DFT results

compound & symmetry & method & remark & G_Hill [GPa] & modulus of elasticity (Hill average) [GPa] & C11 [GPa] & C12 [GPa] & C13 [GPa] & C33 [GPa] \\
\hline
CsKGe2P2 & P3m1, No. 156 & PET-OMat-S (machine-learned potential) & - & 20.74 & 51.13 & 61.22 & 20.81 & 15.70 & 60.37 \\
CoGaGe & P4/nmm, No. 129 & DFT-LDA & doubtful & 76.34 & 196.3 & 233.7 & 97.83 & 96.85 & 338.9 \\